Calculated properties

Within r2SCAN, ZnGa3Ge2As3Te [P-3m1] is found to have a formation energy per atom of -0.3 eV per atom.

Cr2Ti2N5 [C2/m] was studied in r2SCAN, where its formation energy per atom equals -1.1 eV per atom.

Within r2SCAN+rVV10, Hg3Te2Cl2 [I2_13] is found to have a formation energy per atom of -0.6 eV per atom.

Rb2NaLiCa4I12 [P2_1/c] was studied in r2SCAN+rVV10, where its formation energy per atom equals -1.7 eV per atom.

Cu2W4O11Te2 [Immm] was studied in r2SCAN, where its formation energy per atom equals -1.8 eV per atom.

Within r2SCAN+rVV10, MgBe3Se3S [Pm] is found to have a formation energy per atom of -1.1 eV per atom.

ZrGa3 [Pm-3m] was studied in revTPSS, where its formation energy per atom equals -0.6 eV per atom.

Hf3Si4SbTe [Cmcm] was studied in r2SCAN, where its formation energy per atom equals -0.6 eV per atom.